Calculated properties

According to a mean-field microkinetic model on rev-vdW-DF2 (worse than guessing on published processes), thermal ALD of HfSi on Si-terminated HfSi(210) (axes b < c < a) from Hf(CH3O)(MeCp)2(CH3), then SiCl4, then H2 (doses: 10 Pa for 2 s then 100 Pa for 10 s then 100 Pa for 10 s, with 5 s purges) (remark: this model missed its lab check; the model has no sink for the precursor's carbon, so any that stays limits growth; some by-products' volatility is assumed; no growth of HfSi, with solid HfC favoured; that may be false, as this functional puts deposition too far uphill; not yet steady) has a net Hf loading per cycle at T = 300 °C of 0.00 atoms/nm² and a net Si loading per cycle at T = 300 °C of 0.0062 atoms/nm².